Crystal	Case	Method	Remark	Energy barrier of the proposed pathway from the adsorbed reactant [eV]
reaction Ni(CH2CHCH2)(Cp)* → Ni(Cp)* + CH2CHCH2* on Ni-terminated δ-Ni2Si(100) (axes b < a < c) precovered with 1.9 CH2CHCH2 per nm²	surface cell area 1.05 nm²	optB88-vdW//rev-vdW-DF2	the same calculation in rev-vdW-DF2 missed its lab check on clean surfaces' barriers; the layer rearranges into a higher form than its reference, and a lower one may exist; an adsorbate's ring lies on the surface, and has nearly left its metal; no saddle was found on the path	0.52
Mo–Br bond scission in MoBr* to give Mo* and Br* on Si-terminated hexagonal MoSi2(10-11)	-	RPBE//rev-vdW-DF2	no saddle, and the path may rise further; the top lies below the separated reactants or products	0.95
dissociation of adsorbed Co(CH2CHCH2)(CO)3 into adsorbed Co(CH2CHCH2)(CO)2 and CO on mixed Co/Si-terminated CoSi(100) precovered with 20.5 cobalt atoms per nm²	surface cell area 1.56 nm²	r²SCAN+rVV10//rev-vdW-DF2	the same calculation in rev-vdW-DF2 missed its lab check on clean surfaces' barriers; the energy of spin polarization is rev-vdW-DF2's; an adsorbed state may be short-lived; it may split as it lands; the barrier may be far too high, as the top wasn't joined to the reactant; no saddle, as the path falls straight to the products; the slab's lower magnetic state isn't used	0.43
IrCl3* scission to IrCl2* + Cl* on Si-terminated IrSi (011) (axis convention b < a < c) precovered by 12.7 H nm⁻²	surface cell area 1.57 nm²	optB88-vdW//rev-vdW-DF2	the same calculation in rev-vdW-DF2 missed its lab check on clean surfaces' barriers; it may split as it lands; the barrier may be too high, as the path starts above the reactants' lowest state; no saddle, and the path may rise further	0.98
surface reaction MoO2Br2_ad → MoOBr2_ad + O_ad on Si-terminated Mo3Si(110) in the presence of 7.4 coadsorbed Br per nm²	surface cell area 1.35 nm²	optB88-vdW//rev-vdW-DF2	the same calculation in rev-vdW-DF2 missed its lab check on clean surfaces' barriers; the layer rearranges into a higher form than its reference, and a lower one may exist; no saddle, and the path may rise further	0.87
the reaction Al(CH3)3Cl* → Al(CH3)2Cl* + CH3* on Mo(321)	-	RPBE//rev-vdW-DF2	no saddle, as the path falls straight to the products; further bonds break past the saddle	0.09
dissociation of adsorbed SiC(CH3)(NCH3)2 into adsorbed N,N'-dimethylacetamidinate and Si on Co(0001)	Me-amd: N,N'-dimethylacetamidinate	optB88-vdW//rev-vdW-DF2	the same calculation in rev-vdW-DF2 missed its lab check; no saddle was found on the path	0.00
the reaction Ir(acac)(CO)2* → Ir(CO)2* + acac* on Ir(111) precovered with 11.2 Al per nm²	1.61 nm² cell, acac: acetylacetonate	RPBE//rev-vdW-DF2	the surface itself rearranges; a bond is so stretched that an adsorbate may be little more than its pieces; the layer rearranges into a higher form than its reference, and a lower one may exist; it may split as it lands; the search may have missed a lower arrangement of the layer; no saddle was found on the path	0.17
reaction O2* → 2 O* on Ru(10-15) precovered with 2.2 tmm per nm²	1.35 nm² cell, tmm: trimethylenemethane	optB88-vdW//rev-vdW-DF2	the same calculation in rev-vdW-DF2 missed its lab check on clean surfaces' barriers; the layer rearranges into a lower form than its reference; an adsorbed state may be short-lived; it may split as it lands; counts from the reactant's rearranged layer; the search may have missed a lower arrangement of the layer; no saddle was found on the path	0.00
CH2CH(ads) → C2H2(ads) + H(ads) on Ti5Si3(0001) with mixed Si/Ti termination	-	RPBE//rev-vdW-DF2	the program warned about an electronic state; no saddle, as the path falls straight to the products; the top lies below the separated reactants or products	-0.04
reaction Hf(HN(CH3)2)(N(CH3)2)(NH2)(Cp)* → Hf(N(CH3)2)(NH2)(Cp)* + HN(CH3)2* on Hf/N-terminated HfN(100)	-	optB88-vdW//rev-vdW-DF2	the same calculation in rev-vdW-DF2 missed its lab check; the barrier may be far too high, as the path may not begin at the reactant's lowest pose; no saddle, as the path falls straight to the products	0.50
Si2H6(ads) → 2 SiH3(ads) on TaSi2(10-12) (Si-terminated) with a preadsorbed I coverage of 6.5 nm⁻²	surface cell area 1.53 nm²	RPBE//rev-vdW-DF2	the surface itself rearranges; an adsorbed state may be short-lived; the layer rearranges into a higher form than its reference, and a lower one may exist; the search may have missed a lower arrangement of the layer; no saddle, and the path may rise further; the reactant is unbound in this method, so this means little	2.81